Calculated properties

According to HSE06 hybrid DFT, a substitutional Mo impurity at the Nb site (site 2 of 2) in HfNb$_2$V$_3$N$_6$ (space group P3m1) (1 out of 8) has an average DOS within approximately ±0.4 eV of the Fermi level of 0.199 states/eV per atom. At the r2SCAN meta-GGA level, a neutral Bi vacancy in RaMn2Bi2 (space group I4/mmm) (25-atom cell) shows an average DOS within approximately ±0.4 eV of the Fermi level of 0.202 states/eV per atom and a maximum local spin moment of 4.121 Bohr magnetons. At the r2SCAN meta-GGA level, Mo substituting for Mn (next to 3 Mn, 12 Ni and 1 Sc) in ScMn3Ni8 (space group P3m1) (1 in 9) (remark: doubtful) shows an average DOS within approximately ±0.4 eV of the Fermi level of 0.833 states/eV per atom, a spin polarization ratio near the Fermi energy of -38.32 %, a net magnetic moment of the simulation cell (spin only) of 40.77 Bohr magnetons and a maximum local spin moment of 4.028 Bohr magnetons. According to SG4, a substitutional Al impurity at the Zn site in K$_2$NaZnF$_6$ (space group I4/m) (1 out of 4) has an average DOS within approximately ±0.4 eV of the Fermi level of 0.556 states/eV per atom.